Simulation summary

* tetragonal Mg3La4Y (P4/mmm, No. 123), Sr at the La position (SrLa) (13-fold site), 1 in 16: GGA-PBEsol density of states within about 0.4 eV of the Fermi level 1.190 states/eV per atom
* rhombohedral Zr2Rh25 (R-3m, No. 166), far pair: TM density of states within about 0.4 eV of the Fermi level 1.287 states/eV per atom
* orthorhombic NbRu2Zn (Immm, No. 71): HSE density of states within about 0.4 eV of the Fermi level 0.614 states/eV per atom
* Y5Cu4Ga (P4/mmm), Si substituting for Ga, 1 in 4: optPBE-vdW density of states within about 0.4 eV of the Fermi level 0.756 states/eV per atom
* Ti4C3O (Cmmm), Ge substituting for C (site 2 of 2), 1 in 12: GGA-PBEsol density of states within about 0.4 eV of the Fermi level 0.346 states/eV per atom
* Ni2Au3CuSn6 (P-3m1), neutral Sn vacancy (site 1 of 3), 36-atom cell: BLYP density of states within about 0.4 eV of the Fermi level 0.428 states/eV per atom
* tetragonal HfPdIn2 (P4/mmm, No. 123): MS-PBEl density of states within about 0.4 eV of the Fermi level 0.414 states/eV per atom
* tetragonal Nb4N5 (I4/m, No. 87), Hf at the Nb position (HfNb), 1 in 16: r2SCAN+SOC density of states within about 0.4 eV of the Fermi level 0.207 states/eV per atom